Calculated properties

Crystal	Symmetry	System	Functional	Formation energy [eV]
ThAsS	P4/nmm	neutral S vacancy, 24-atom supercell, referenced to the pure elements	SG4	4.42
YSc₄InN₆	P3m1	neutral Sc vacancy (site 1 of 4), 36-atom supercell, referenced to the pure elements	PET-OMat-S (machine-learned potential)	8.79